First-principles data

S substituting for Si at the Σ5 (310)[001] symmetric tilt grain boundary in fluorite NiSi2, substituting for Si 1.2 Å from the boundary plane, one solute atom per 0.92 nm² by r2SCAN meta-GGA (remark: not checked against measurements) → segregation energy E_seg (zero: solute substituting in bulk NiSi2, negative: bound) -0.93 eV